{"compound": "GeSi3C6", "space_group": "Cm", "system": "under biaxial strain of -2.4% in the (010) plane", "method": "r2SCAN", "density of states within about 0.2 eV of the Fermi level [states/eV per atom]": 0.061, "mean in-plane stress, positive in tension [GPa]": -13.48}
{"compound": "Cr2Fe2C", "space_group": "P4/mmm", "system": "-1% uniaxial strain along [001]", "method": "rev-vdW-DF2", "remark": "doubtful: the average over energy may be far from the value at the Fermi level itself, and can even change the other way", "density of states within about 0.2 eV of the Fermi level [states/eV per atom]": 0.917}
{"compound": "Ti6IrAu", "space_group": "Pm-3", "system": "uniaxial strain ∥ [001]: +1.5%", "method": "PBE", "density of states within about 0.2 eV of the Fermi level [states/eV per atom]": 1.234}
{"compound": "RuNbC2", "space_group": "P-6m2", "system": "pressurized to 6 GPa", "method": "PBEsol", "density of states within about 0.2 eV of the Fermi level [states/eV per atom]": 0.789, "mean Fermi velocity [10⁵ m/s]": 2.740}